Calculated properties

rock-salt SmS (space group Fm-3m), 4f electrons in the valence; PBE0; polycrystalline shear modulus G 35.8 GPa; tensile modulus (isotropic) 86.7 GPa; aggregate Poisson's ratio 0.211; c11 122 GPa; c12 13.9 GPa; c13 13.9 GPa; vs experimental value: shear modulus 36.5 GPa (NaCl type, polycrystal), Young's modulus 88.18 GPa (NaCl type, polycrystal), Poisson's ratio 0.208 (NaCl type, polycrystal), C11 120 GPa (cubic), C12 11 GPa (cubic)